derived from DFT (r2SCAN) predicts that BeZn$_3$Se$_4$ (#121) has a band gap of the r2SCAN run from which G0W0 starts of 2.53 eV.
AFQMC on cohesion (with the RPA's size correction) predicts that Al$_2$CS (#164) has a cohesive energy by AFQMC of 5.196 eV per atom and a share of the cohesive energy that comes from correlation of 32 %.
r2SCAN predicts that a (110)-oriented surface of MoNb$_2$Hf (#71) has a surface energy of 2.49 J/m2.
r2SCAN predicts that a (11$\bar{2}$2)-oriented surface of Mn$_2$Nb (#194) has a surface energy of 2.28 J/m2.
diffusion Monte Carlo on cohesion (with LDA's fixed nodes) predicts that SbPO2F6 (P-1) has a cohesive energy by diffusion Monte Carlo of 4.18 eV per atom.
r2SCAN gives Hf2Co3Ni4 (C2/m) a bulk modulus of 197 GPa.
r2SCAN gives a (111)-oriented surface of GaMn$_5$ (#65) a surface energy of 1.66 J/m2.
r2SCAN predicts that NaReO4 (I41/a) has a volume of 13.8 Å³/atom.